{"compound": "gas-phase reaction Mg(OtBu)2 → Mg(OtBu) + OtBu", "method": "a collision-limit estimate on PBE0-D3(BJ)", "remark": "not checked against measurements", "maximum possible log10 k∞ at 200 °C, k∞ in s⁻¹": -22.2, "maximum possible log10 k∞ at 300 °C, k∞ in s⁻¹": -15.0, "maximum possible log10 k∞ at 400 °C, k∞ in s⁻¹": -10.0}
{"compound": "clean Mo(110)", "system": "dicarbonyl(methylcyclopentadienyl)(nitrosyl)molybdenum adsorbed on a full inhibitor layer of acetylacetone (enol) (bound by Hacac → C5H7O2* + ½ H2; 3.3 per nm²), less one molecule per cell,, 1.54 nm² cell", "method": "r2SCAN+rVV10", "remark": "not checked against measurements", "non-dissociative adsorption energy (negative if bound) [eV]": -0.93}
{"compound": "untwisted (0°) bilayer of PtSe2 atop GaSe with the bottom-to-top stacking sequence AbbA CaB", "system": "sites lettered from the bottom, anions in capitals, strained to a common lattice", "method": "LDA", "remark": "not checked against measurements", "energy difference from the AbbA BcA-stacked bilayer [meV per unit cell]": -1.37, "vdW gap d_vdW (atomic plane to atomic plane) [Å]": 2.926, "electrostatic potential offset between vacuum plateaus (top minus bottom) [mV]": -123.7, "interlayer shear mode (SM) frequency for rigid layers [cm⁻¹]": 16.0, "wavenumber of the rigid-layer breathing mode [cm⁻¹]": 26.9}
{"compound": "the gas-phase dissociative ionization e⁻ + GeMe(OMe) → Ge(OMe)⁺ + CH3 + 2 e⁻", "method": "r2SCAN-D4//ωB97X-D3(BJ)", "remark": "not checked against measurements", "thermochemical threshold at 0 K [eV]": 9.16}
{"compound": "gas-phase dissociation Se(iPr)Cl⁻ → Se(iPr)⁻ + Cl", "method": "ωB97M-V//ωB97X-D3(BJ)", "remark": "not checked against measurements", "reaction energy for dissociation at 0 K [eV]": 2.35}
{"compound": "Cl2* → 2 Cl* on the Si-terminated (111) surface of CoSi2", "method": "RPBE//rev-vdW-DF2", "remark": "no saddle, as the path falls straight to the products; a reactant or product has no intact minimum", "apparent barrier along the proposed path, referenced to the gas-phase reactant [eV]": 0.11}
{"compound": "amorphous ternary oxide containing gallium and zinc in a mole ratio of 2 to 1", "system": "O atom (neighbours Ga at 1.83 Å (which has 3 O), Ga at 1.86 Å (4 O), Zn at 2.07 Å (4 O); 2.69 Å from the defect) at an O vacancy (charge +1; the missing O was bonded to 3 Ga; nearest metals Ga at 1.6 Å, Ga at 1.9 Å, Ga at 2.2 Å, Zn at 3.4 Å and Ga at 3.5 Å)", "method": "r2SCAN", "remark": "a learned potential made the glass; this form is never the stable one in HSE06", "local s spin magnetization inside the PAW sphere [electrons]": 0.005, "p contribution to the atom's net spin in its projector augmented-wave (PAW) sphere [electrons]": 0.077}
{"compound": "amorphous In-Zn oxide (In:Zn = 2:1)", "system": "H atom (neighbours Zn at 1.74 Å (which has 4 O), In at 1.89 Å (4 O); nearest O at 2.73 and 2.82 Å) at an O vacancy holding one H (charge +1; as H on metal; the missing O was bonded to 2 In and 2 Zn; nearest metals In at 2.1 Å, Zn at 2.2 Å, Zn at 2.6 Å, In at 2.6 Å and Zn at 3.3 Å)", "method": "r2SCAN", "remark": "such values missed their lab check, which had only other elements; a learned potential made the glass", "²H quadrupole coupling C_Q (eQV_zz/h) [MHz]": 0.063, "quadrupolar asymmetry": 0.16}